Computed values

PBEsol predicts that Ga-doped monoclinic Hf₀.₂₅Zr₀.₇₅O₂ (P21/c) with Ga on 6.25% of cation sites and charge-compensating vacancies on 1.56% of O sites (stress-free, one quasi-random Zr23Hf7Ga2O63 cell) has an orientationally averaged static dielectric constant, clamped cell of 19.8, a lowest principal static κ at fixed strain of 16.7, an intermediate principal value of the clamped static dielectric tensor of 20.5 and a largest principal static dielectric constant at fixed strain of 22.2.
r²SCAN+rVV10 predicts that monoclinic (P21/c) Hf0.5Zr0.5O2 with K on 6.25% of the cation sites and compensating vacancies on 4.69% of the O sites (stress-free, one quasi-random Hf15Zr15K2O61 cell) has an orientationally averaged static dielectric constant, clamped cell of 17.9, a lowest principal static κ at fixed strain of 15.2, an intermediate principal value of the clamped static dielectric tensor of 19.1 and a largest principal static dielectric constant at fixed strain of 19.3.
r²SCAN+rVV10 with PBEsol's Born charges and ε∞ predicts that perovskite BaZrO₃ with 1 Zn_Zr and 2 Nb_Zr substitutions in 8 formula units (lowest arrangement found, stress-free, space group P4/m, pseudocubic axes a ≤ b ≤ c, single domain at 0 K and fixed strain) (remark: this method missed its lab check; its symmetry isn't settled) has an orientationally averaged static dielectric constant of 70.7, a static relative permittivity along the a axis of 64.2, an ε_b(0) of 74.0 and a static permittivity parallel to the c axis of 74.0.
LDA gives tetragonal P42/nmc HfO₂ with Mg and Ta substituting 3.12% and 6.25% of the cations, respectively (stress-free, one quasi-random Hf29Ta2MgO64 cell) (remark: the same calculation in r2SCAN+rVV10 missed its lab check; the cell is held, and may deform if free; functionals disagree widely) an orientationally averaged static dielectric constant, clamped cell of 81.9, a lowest principal static κ at fixed strain of 19.2, an intermediate principal value of the clamped static dielectric tensor of 72.3 and a largest principal static dielectric constant at fixed strain of 154.3.
LDA predicts that strontium-doped Hf₀.₅Zr₀.₅O₂ in the polar Pca2_1 phase, Sr on 6.25% of cation sites with compensating V_O on 3.12% of O sites ((001) film at +2% biaxial strain, one quasi-random Hf15Zr15Sr2O62 cell) (remark: not checked against measurements) has an orientationally averaged static dielectric constant, clamped cell of 25.0, a κ along the surface normal of the film (static, fixed strain) of 26.1, an average ion-clamped dielectric constant ε_∞ of 5.19, a low-frequency dielectric constant along [100], the long axis, at constant strain of 22.3, a constant-strain static dielectric constant, b-axis component of 26.6 and a static dielectric tensor component ε_33 at fixed strain, with 3 along the polar axis c of 26.1.
r2SCAN predicts that monoclinic (P21/c) ZrO2 with Ho on 18.8% of the cation sites and compensating vacancies on 4.69% of the O sites (stress-free, one quasi-random Zr26Ho6O61 cell) has an orientationally averaged static dielectric constant, clamped cell of 19.1, a lowest principal static κ at fixed strain of 16.9, an intermediate principal value of the clamped static dielectric tensor of 19.7 and a largest principal static dielectric constant at fixed strain of 20.8.
PBEsol predicts that Pca2₁ ZrO₂ with La on 12.5% and W on 6.25% of the cation sites (stress-free, one quasi-random Zr26La4W2O64 cell) has an orientationally averaged static dielectric constant, clamped cell of 31.1, a low-frequency dielectric constant along [100], the long axis, at constant strain of 24.6, a constant-strain static dielectric constant, b-axis component of 35.4 and a static dielectric tensor component ε_33 at fixed strain, with 3 along the polar axis c of 33.4.
r²SCAN+rVV10 with PBEsol's Born charges and ε∞ gives a rock-salt CaO supercell with 2 of its 16 Ca atoms replaced by Sr (one quasi-random cell, stress-free, space group Fmmm, pseudocubic axes a ≤ b ≤ c, single domain at 0 K and fixed strain) (remark: this method missed its lab check) an orientationally averaged static dielectric constant of 15.3, a static relative permittivity along the a axis of 15.2, an ε_b(0) of 15.2 and a static permittivity parallel to the c axis of 15.4.
r²SCAN+rVV10 predicts that polar orthorhombic (Pca21) Hf0.5Zr0.5O2 with Pr on 6.25% of the cation sites and compensating vacancies on 1.56% of the O sites (stress-free, one quasi-random Hf15Zr15Pr2O63 cell) has an orientationally averaged static dielectric constant, clamped cell of 23.6, a low-frequency dielectric constant along [100], the long axis, at constant strain of 20.6, a constant-strain static dielectric constant, b-axis component of 24.6 and a static dielectric tensor component ε_33 at fixed strain, with 3 along the polar axis c of 25.6.
r²SCAN+rVV10 gives ZrO₂:Sc,W (12.5 and 6.25 cat%, respectively) in the monoclinic P21/c phase (stress-free, one quasi-random Zr26Sc4W2O64 cell) an orientationally averaged static dielectric constant, clamped cell of 20.7, a lowest principal static κ at fixed strain of 16.6, an intermediate principal value of the clamped static dielectric tensor of 21.6 and a largest principal static dielectric constant at fixed strain of 23.7.
r²SCAN+rVV10 with PBEsol's Born charges and ε∞ predicts that SrZrO₃ perovskite with 1 Zn on Zr sites and 1 oxygen vacancy per 8 f.u. (lowest arrangement found, stress-free, space group P1, pseudocubic axes a ≤ b ≤ c, single domain at 0 K and fixed strain) (remark: this method missed its lab check) has an orientationally averaged static dielectric constant of 29.3, a static relative permittivity along the a axis of 31.5, an ε_b(0) of 28.6 and a static permittivity parallel to the c axis of 27.8.
LDA gives Al-doped, O-deficient tetragonal Hf₀.₂₅Zr₀.₇₅O₂ (P42/nmc) with Al on 6.25% of cation sites and compensating vacancies on 1.56% of O sites (stress-free, one quasi-random Zr23Hf7Al2O63 cell) (remark: the same calculation in r2SCAN+rVV10 missed its lab check; the cell is held, and may deform if free) an orientationally averaged static dielectric constant, clamped cell of 39.1, a lowest principal static κ at fixed strain of 20.7, an intermediate principal value of the clamped static dielectric tensor of 43.3 and a largest principal static dielectric constant at fixed strain of 53.5.
LDA gives Pca2₁ HfO₂ with Al on 6.25% and Mo on 3.12% of the cation sites (stress-free, one quasi-random Hf29Al2MoO64 cell) an orientationally averaged static dielectric constant, clamped cell of 22.5, a low-frequency dielectric constant along [100], the long axis, at constant strain of 19.0, a constant-strain static dielectric constant, b-axis component of 24.8 and a static dielectric tensor component ε_33 at fixed strain, with 3 along the polar axis c of 23.6.
r²SCAN+rVV10 predicts that tetragonal P42/nmc HfO₂ with Si and Ti substituting 6.25% and 6.25% of the cations, respectively (stress-free, one quasi-random Hf28Si2Ti2O64 cell) (remark: this method missed its lab check; the tetragonal cell is distorted, and is tetragonal only on average; the cell is held, and may deform if free) has an orientationally averaged static dielectric constant, clamped cell of 43.6, a lowest principal static κ at fixed strain of 18.6, an intermediate principal value of the clamped static dielectric tensor of 53.8 and a largest principal static dielectric constant at fixed strain of 58.3.